Calculated properties

Q: What does LDA give for a neutral Si antisite on the Ge site (site 3 of 5) in Sn2Ge5Si (#25) (relative to the pure elements, supercell of 32 atoms) (remark: doubtful: it includes the strain energy of another functional's geometry)?
A: The energy of formation is 0.14 eV.

Task: estimate the r2SCAN+D3(BJ)+SOC result for a neutral In vacancy in LaInAl intermetallic (#62) (relative to the pure elements, supercell of 24 atoms) (remark: doubtful: it includes the strain energy of another functional's geometry).
Answer: energy of formation 2.20 eV

Q: What does PBEsol give for a neutral Sn antisite on the Ge site (site 3 of 12) in SnGe12Si3 (#156) (relative to the pure elements, supercell of 64 atoms)?
A: The energy of formation is 0.25 eV.

Task: estimate the PET-MAD-S 1.6 (machine-learned potential) result for a neutral Te vacancy (site 1 of 3) in Mo2Re2S5Te3 (Pm) (48-atom cell, from the pure elements) (remark: doubtful: it includes the strain energy of another functional's geometry).
Answer: energy of formation 0.89 eV

Task: estimate the r2SCAN result for a neutral Ru vacancy in RuRh3 intermetallic (#139) (32-atom simulation cell, Rh-rich chemical potentials).
Answer: energy of formation 1.72 eV

Task: estimate the PBEsol result for a neutral Sb self-interstitial in Al8P6AsSb (#38) (relative to the pure elements, supercell of 32 atoms) (remark: doubtful: the cell, or its vacuum, may be too small for this result).
Answer: energy of formation 3.57 eV

Q: What does OFR2 give for a neutral He interstitial in hafnium indium nitride Hf6InN (#148) (relative to the pure elements, supercell of 32 atoms) (remark: doubtful: it includes the strain energy of another functional's geometry)?
A: The energy of formation is 2.77 eV.

Q: What does PET-OMAD-S (machine-learned potential) give for a neutral Pd vacancy (next to 2 Ag and 6 Sn) in Pd2AuAgSn4 intermetallic (#10) (relative to the pure elements, supercell of 32 atoms)?
A: The energy of formation is 1.51 eV.

Q: What does HSE06 give for a neutral Rh vacancy (6-fold site) in La3Rh7Au2 intermetallic (#12) (relative to the pure elements, supercell of 36 atoms) (remark: doubtful: it includes the strain energy of another functional's geometry)?
A: The energy of formation is 2.52 eV.

Task: estimate the LDA result for a neutral Cu-on-Au antisite in LaAuCu4 (F-43m) (24-atom cell, from the pure elements) (remark: doubtful: it includes the strain energy of another functional's geometry).
Answer: energy of formation 1.23 eV

Q: What does PBEsol give for a neutral Rb vacancy in RbCrI3 (P-1) (30-atom cell, from the pure elements)?
A: The energy of formation is 2.16 eV.

Task: estimate the LDA result for a neutral Au antisite on the S site (3-fold site) in vanadium gold sulfide V2AuS4 (#44) (relative to the pure elements, supercell of 35 atoms) (remark: doubtful: it includes the strain energy of another functional's geometry).
Answer: energy of formation 2.75 eV

Task: estimate the PET-OMat-S (machine-learned potential) result for a neutral As vacancy (site 8 of 8) in indium aluminum arsenide In5Al3As8 (#6) (relative to the pure elements, supercell of 32 atoms).
Answer: energy of formation 2.56 eV

Q: What does HSE06 give for a neutral Ag vacancy (site 1 of 2) in Ba5Ag2Sn (Fmmm) (32-atom cell, from the pure elements) (remark: doubtful: it includes the strain energy of another functional's geometry)?
A: The energy of formation is 0.86 eV.

Q: What does LDA give for a neutral Hg vacancy (site 3 of 3) in cadmium mercury zinc telluride CdHg3Zn3Te7 (#160) (relative to the pure elements, supercell of 42 atoms) (remark: doubtful: it includes the strain energy of another functional's geometry)?
A: The energy of formation is 1.67 eV.

Task: estimate the r2SCAN+SOC result for a neutral Sb vacancy in chalcopyrite ZnGeSb2 (I-42d) (32-atom cell, from the pure elements) (remark: doubtful: it includes the strain energy of another functional's geometry).
Answer: energy of formation 1.79 eV

Task: estimate the GAM result for a neutral Ni vacancy (8-fold site) in Sc2Ni3Sn2 intermetallic (#160) (relative to the pure elements, supercell of 28 atoms) (remark: doubtful: it includes the strain energy of another functional's geometry).
Answer: energy of formation 1.43 eV

Task: estimate the PBEsol result for a neutral N vacancy (site 2 of 6) in indium aluminum nitride In2AlN3 (#156) (relative to the pure elements, supercell of 36 atoms) (remark: doubtful).
Answer: energy of formation 1.38 eV

Q: What does LDA give for a neutral Mo vacancy in VWMoMn (F-43m) (32-atom cell, from the pure elements) (remark: doubtful: it includes the strain energy of another functional's geometry)?
A: The energy of formation is 2.69 eV.

Q: What does r2SCAN give for a neutral H interstitial in PtSeTe (#12) (relative to the pure elements, supercell of 36 atoms) (remark: doubtful: it includes the strain energy of another functional's geometry)?
A: The energy of formation is 0.64 eV.

Q: What does r2SCAN+SOC give for a neutral Zn vacancy in SrAu2ZnSn intermetallic (#119) (relative to the pure elements, supercell of 25 atoms) (remark: doubtful: it includes the strain energy of another functional's geometry)?
A: The energy of formation is 0.59 eV.

Task: estimate the MACE-MPA-0 (machine-learned potential) result for a neutral As antisite on the P site (site 3 of 3) in In6P5As (#5) (relative to the pure elements, supercell of 36 atoms).
Answer: energy of formation -0.05 eV

Task: estimate the HSE06 result for a neutral Sb vacancy in Sc3C2Sb (#194) (relative to the pure elements, supercell of 36 atoms) (remark: doubtful: it includes the strain energy of another functional's geometry).
Answer: energy of formation 1.07 eV

Task: estimate the rVV10 result for a neutral B interstitial in scandium hafnium nitride ScHf6N8 (#225) (relative to the pure elements, supercell of 60 atoms) (remark: doubtful: it includes the strain energy of another functional's geometry).
Answer: energy of formation 1.13 eV